Simulation summary

1. VCo4Al5(110) surface (P4/mmm), 4.0-Å-thick slab: r²SCAN+rVV10 surface energy per unit area 2.6 J/m2
2. Cr4Fe8Al3Ga (P-43m): PBEsol (remark: doubtful) E_f -0.1 eV/atom
3. KRb3Li4Te4 (I4mm): HSE06 (remark: doubtful) hole conductivity effective mass (directional harmonic mean) 0.792 mₑ
4. Cu2HgSiSeTe3 (Cm), Cd(Hg) defect, site fraction 1/4: optPBE-vdW (remark: doubtful: it includes the strain energy of another functional's geometry) substitution energy -0.7 eV